| compound | theory | remark | result |
|---|---|---|---|
| (In2O3)0.681(SnO2)0.319 glass | r2SCAN with HSE06's shift | a learned potential made the glass | RI at 633 nm 2.134 |
| amorphous Ge10Te60Se30 | r2SCAN+rVV10 | a learned potential made the glass | volumetric mass density 5.18 g/cm^3 |
| amorphous Si82N18 at 2.577 g/cm³ | r2SCAN+rVV10 | a learned potential made the glass | isotropic pressure 2.2 GPa |
| Al0.76Zr0.24O0.81N0.54 glass | r2SCAN+rVV10 | a learned potential made the glass | mass per unit volume 3.850 g/cm^3; elastic modulus (E) 173.141 GPa; average cation CN 4.607; mean bond distance 1.937 angstrom; E_form -2.498 eV atom⁻¹ |
| 43.3BaO·39.8HfO2·17Ta2O5 glass | DFT (r2SCAN) | a learned potential made the glass | static relative permittivity 15.548 |
| amorphous Ge35As33Te32 | r2SCAN+rVV10 | a learned potential made the glass | harmonic specific heat at 100 K 0.198 kJ/(kg K); harmonic specific heat at 150 K 0.233 kJ/(kg K); harmonic specific heat at 200 K 0.249 kJ/(kg K); harmonic specific heat at 250 K 0.258 kJ/(kg K); harmonic specific heat at 300 K 0.262 kJ/(kg K); harmonic specific heat at 400 K 0.267 kJ/(kg K) |
| C75H25 glass (at.%, mass density 2.478 g cm⁻³) | r2SCAN+rVV10 | a learned potential made the glass; this method failed its lab check; its conductivities tend to be low | thermal conductivity (Allen-Feldman, 300 K) 1.72 W/m-K; heat diffusivity at 300 K 0.897 mm²/s |
| Si17Sb14Te69 glass | a learned potential | - | density (d) 5.039 g/cm^3; number of atoms per unit volume 27.618 atoms/nm³; average number of nearest neighbors per atom 2.656 |
| amorphous SnO2 | r2SCAN+rVV10 | a learned potential made the glass; this method failed its lab check; its conductivities tend to be low | harmonic (Allen-Feldman) thermal conductivity at 600 K 0.895 W/m-K |
| As18Se43S39 glass | r2SCAN+rVV10 | a learned potential made the glass | average Born effective charge of As 1.76 e; average Born effective charge of S -0.65 e; average Born effective charge of Se -0.17 e |
| (TiO2)0.78(ZrO2)0.22 glass | r2SCAN+rVV10 | a learned potential made the glass; this method failed its lab check; its conductivities tend to be low | harmonic (Allen-Feldman) thermal conductivity at 100 K 0.515 W/m-K; harmonic (Allen-Feldman) thermal conductivity at 150 K 0.760 W/m-K; harmonic (Allen-Feldman) thermal conductivity at 200 K 0.938 W/m-K; harmonic (Allen-Feldman) thermal conductivity at 250 K 1.07 W/m-K; harmonic (Allen-Feldman) thermal conductivity at 400 K 1.27 W/m-K; harmonic (Allen-Feldman) thermal conductivity at 500 K 1.34 W/m-K |
| amorphous Sn67Si25W8 oxide | r2SCAN+rVV10 | a learned potential made the glass | ε_∞ 3.73; static relative permittivity 12.3 |
| Si29Se71 glass | r2SCAN+rVV10 | a learned potential made the glass; this method failed its lab check; its conductivities tend to be low | thermal conductivity (Allen-Feldman, 300 K) 0.156 W/m-K; heat diffusivity at 300 K 0.132 mm²/s |
| As28Te15Se57 glass | r2SCAN with HSE06's shift | a learned potential made the glass; this method failed a lab check: Tauc gap, between like materials | calculated band gap energy by the Tauc method 1.262 eV |
| 51.2Al2O3·34.6GeO2·6.3P2O5·7.9SiO2 glass | r2SCAN with HSE06's shift | a learned potential made the glass | calculated band gap energy by the Tauc method 5.475 eV; RI at 633 nm 1.666 |
| amorphous Ga26Ge12Te62 | r2SCAN+rVV10 | a learned potential made the glass | harmonic specific heat at 100 K 0.181 kJ/(kg K); harmonic specific heat at 150 K 0.207 kJ/(kg K); harmonic specific heat at 200 K 0.218 kJ/(kg K); harmonic specific heat at 250 K 0.224 kJ/(kg K); harmonic specific heat at 300 K 0.227 kJ/(kg K); harmonic specific heat at 400 K 0.231 kJ/(kg K) |